1. AgY4Ga3 (P4/mmm): PET-OMat-S (machine-learned potential) (remark: without LO-TO splitting) highest-frequency Γ mode without LO–TO splitting 193 cm^-1
2. H2Ba2SOI2 (Cm): rVV10 (remark: without LO-TO splitting) highest-frequency Γ mode without LO–TO splitting 3360 cm^-1